r²SCAN gives a neutral In interstitial in In3PSb2 (space group #164) (simulation box of 24 atoms) a D(E) averaged from about 0.4 eV below to about 0.4 eV above E_F of 0.395 states/eV per atom.
GGA-PBEsol gives Ba3Mg2As4 (space group #12) a formation energy per atom of -1.01 eV atom⁻¹.
WC gives a neutral O vacancy (site 3 of 3) in KTaO3 (space group #65) (simulation box of 30 atoms) (remark: doubtful: the moment doesn't fit the electron count, so bands are partly filled on this k-mesh) a total spin moment per cell of 1.058 μB and a maximum atom-resolved spin moment of 0.294 μB.
WC gives InGaPSb (space group #156) a D(E) averaged from about 0.4 eV below to about 0.4 eV above E_F of 0.199 states/eV per atom.